crystal  space group  method  result
TaPt<sub>3</sub>Zn<sub>2</sub>  P4/mmm, No. 123  PET-OMat-S (machine-learned potential)  energy of formation -0.61 eV/atom
Sr<sub>3</sub>Lu<sub>4</sub>O<sub>9</sub>  R32, No. 155  DFT-r2SCAN  volume 15.3 Å³/atom